Computed values

BrCeCu$_6$O$_8$ [Fm$\bar{3}$m] by r²SCAN → formation energy -1.30 eV per atom
CsLaCd2Cl8 [P-1] by r²SCAN+rVV10 → formation energy -1.97 eV per atom
C16H15N3O3S [P-1] by r²SCAN+rVV10 → formation energy -0.10 eV per atom
FLaSe [Pnma] by r²SCAN+rVV10 → formation energy -3.27 eV per atom